DFT results

Ir3Zn2 (space group R-3m) | GGA-PBEsol | elastic constant C33: 449.8 GPa | elastic constant C44: 72.51 GPa | Poisson's ratio (Hill average): 0.317 | longitudinal speed of sound in a polycrystal: 4.880 km/s | transverse speed of sound in a polycrystal: 2.526 km/s | elastic Debye temperature: 351.4 K
Sc4Ru3Co (space group I4/mmm) | HSE03 | density of states within about 0.2 eV of the Fermi level: 0.513 states/eV per atom
In2SnBr2I2 (space group C2/m), (010) surface, 10.8 Å film | GGA-PBEsol | theoretical smallest direct gap: 0.792 eV
silver chloride (AgCl) (space group R3m), Se dopant on a Cl site (site 2 of 4), 1 in every 16 substituted | HSE06 | theoretical widest gap near the Fermi level: 1.687 eV | theoretical gap between filled and empty levels: 0.000 eV | largest spin moment on one atom: 0.345 μB [experiment: undoped AgCl (rock-salt, Fm-3m): band gap = 3.2 eV (300 K, indirect)]
Mg2Cd3S3Te2 (space group R3m) | GGA-PBEsol | lowest optical phonon at the zone centre (negative if imaginary): 23.60 cm⁻¹
AgBr4CsCuLi (space group C2) | GGA-PBEsol | mean electronic relative permittivity: 3.479 | long-wavelength refractive index (mean over directions): 1.865
GdP5 (space group P21/m) | GGA-PBEsol | largest spin moment on one atom: 6.968 μB
S2Se4Sn2Ta (space group P3m1) | HSEsol | density of states within about 0.4 eV of the Fermi level: 0.198 states/eV per atom
CN4Zr5 (space group Immm), (010) face, d_slab = 4.6 Å | GGA-PBEsol | work function: 2.4 eV
BaPtZn4 (space group Pmma), neutral Ba vacancy, 24-atom cell | GGA-PBEsol | density of states within about 0.4 eV of the Fermi level: 0.465 states/eV per atom
BeZnSe2 (space group Cm), neutral Cu interstitial, 32-atom cell | HSE06 | theoretical widest gap near the Fermi level: 2.329 eV | theoretical gap between filled and empty levels: 0.279 eV | net spin moment of the cell: 1 μB | largest spin moment on one atom: 0.137 μB
AlCaF6 (space group Fm-3m), (001) face, d_slab = 12.1 Å | r2SCAN-L (remark: doubtful: it includes the strain energy of another functional's geometry) | surface energy: 0.3 J/m²
AgAu5 (space group P4/mmm), Cu dopant on an Ag site, 1 in every 4 substituted | r²SCAN | lattice constant a: 2.925 Å | lattice constant c: 12.12 Å | mean distance from the doped site to its 12 nearest neighbours: 2.853 Å | change in volume per atom: -1.231 %
KCrS2 (space group R3m), neutral O interstitial, 28-atom cell | r²SCAN | largest shift of a host atom: 0.233 Å
O5S2Sm2Ti2 (space group I4/mmm) | r²SCAN | theoretical band gap: 0.0 eV [experiment: band gap = 2.0 eV]
Al2MnV (space group F-43m), (110) face, d_slab = 4.1 Å | SevenNet-0 (machine-learned potential) | surface energy: 1.8 J/m²
CoPdZn6 (space group P4/mmm), neutral vacancy on the Pd sublattice, 32 atoms per supercell, pure elements as reference | r2SCAN+rVV10 | formation energy: 1.7 eV
RbSbSr (space group P4/nmm), (100) face, d_slab = 8.4 Å | r²SCAN | surface energy: 0.4 J/m²
TiPt2Ga (space group Pmmn) | WC | density of states within about 0.4 eV of the Fermi level: 0.580 states/eV per atom
HfPd2Cu (space group Pmmn), Nb substituting for Hf, 1 in 8 | r2SCAN+SOC | density of states within about 0.4 eV of the Fermi level: 0.402 states/eV per atom
Cu4Te4Ti (space group I-42m), Bi dopant on a Te site, 1 in every 16 substituted | EV93 (remark: doubtful) | net spin moment of the cell: 0.329 μB | largest spin moment on one atom: 0.121 μB
O4TaV (space group P2/c), neutral vacancy on the O sublattice (next to 1 Ta and 2 V), 24-atom simulation cell | r2SCAN+D3(BJ)-ATM | theoretical widest gap near the Fermi level: 0.223 eV | theoretical gap between filled and empty levels: 0.111 eV
Ag3Al2Au8 (space group Cmmm) | r2SCAN+SOC (remark: doubtful: it includes the strain energy of another functional's geometry) | formation energy: -0.2 eV per atom
rock-salt indium monotelluride, Lu dopant on an In site, 1 in every 16 substituted | r2SCAN+SOC | density of states within about 0.4 eV of the Fermi level: 0.421 states/eV per atom
BeCd2SeTe2 (space group Imm2), (010) surface, 6.4 Å film | HSE06 | mean distance to the nearest neighbour: 2.553 Å | distance between the film's outermost nuclei: 4.976 Å | shortest distance between two atoms: 2.337 Å
STe (space group C2) | vdW-DF3-opt1 (remark: doubtful: it relaxed to a cell whose proportions differ from the given one's by over 8%) | volume: 27 Å³ per atom
GaIn4N5 (space group R3m), neutral F in an interstitial position, 30 atoms per supercell, pure elements as reference | SevenNet-0 (machine-learned potential) | formation energy: -1.6 eV
Cr4GaW (space group F-43m), Sb dopant on a Cr site, 1 in every 16 substituted | revTPSS | density of states within about 0.4 eV of the Fermi level: 0.680 states/eV per atom
orthorhombic silver indium selenide, (010) face, d_slab = 4.3 Å | PBEsol+D3 (remark: doubtful: it includes the strain energy of another functional's geometry) | surface energy: 0.5 J/m²
Cr4Al13Si4 (space group I-4m2) | r²SCAN | density of states within about 0.4 eV of the Fermi level: 0.304 states/eV per atom | spin polarisation near the Fermi level: 5.44 % | largest spin moment on one atom: 0.577 μB
FH5Rb2Si (space group I4mm), neutral vacancy on the Rb sublattice, 36-atom simulation cell | SOGGA (remark: doubtful: the moment doesn't fit the electron count, so bands are partly filled on this k-mesh) | net spin moment of the cell: 0.782 μB | largest spin moment on one atom: 0.024 μB
La2Sc2HfZrPt4 (space group C222) | vdW-DF-cx | formation energy: -0.9 eV per atom